Computed values

monoclinic Sr3Si4P6 (#11); r2SCAN shifted to the HSE06 gap; refractive index at long wavelengths 2.92; electronic permittivity 8.51; refractive index at 589 nm 3.30; birefringence at long wavelengths 0.158; birefringence at 589 nm 0.229; onset of direct absorption at 1 per μm 2.19 eV
monoclinic Zn2Ca2P3 (#12); r²SCAN; nearest neighbours (P–P) 2.25 Å; nearest neighbours (Zn–P) 2.40 Å; nearest neighbours (Ca–P) 2.87 Å
monoclinic EuNaP4O12 (#14); r2SCAN shifted to the HSE06 gap; refractive index at long wavelengths 1.58; electronic permittivity 2.50; refractive index at 589 nm 1.60; birefringence at long wavelengths 0.036; birefringence at 589 nm 0.040; Abbe number 45
hexagonal AuTa4C3 (#194); r²SCAN; elastic constant (C11) 477 GPa; elastic constant (C12) 167 GPa; elastic constant (C13) 183 GPa; elastic constant (C33) 424 GPa; elastic constant (C44) 93.2 GPa
orthorhombic AlAgLa2Se5 (#36); r2SCAN+rVV10; electrons per atom (filled shells, Se 4p) 4.7; band centre from the valence band top (filled shells, Se 4p) -2.44 eV
Co2NiRh (Pmma); r²SCAN; reflectance (450 nm) 66 %; reflectance (550 nm) 66 %; reflectance (633 nm) 68 %; reflectance (650 nm) 68 %
tetragonal FeAs2O4 (#135); r2SCAN+U; Neel temperature 42 K; mean field temperature 125 K; Curie Weiss temperature -145 K; magnon bandwidth 17 meV; fastest magnon speed 7.1 km/s; slowest magnon speed 2.9 km/s
orthorhombic Ga4PdSr (#63); r²SCAN; interband ε2 (0.5 eV) 105; interband ε2 (0.75 eV) 66; interband ε2 (1 eV) 43; interband ε2 (1.25 eV) 44; interband ε2 (1.5 eV) 35; interband ε2 (2 eV) 21